Cd1 Mg3 S4 (P$\bar{4}$3m, no. 215) / LDA / static permittivity 7.1
Be4 Se1 Te3 (Amm2, no. 38), +3% isotropic strain within the (010) plane / AM05 / energy relative to the unstrained cell 11.75 meV/atom / mean in-plane stress, positive in tension 2.808 GPa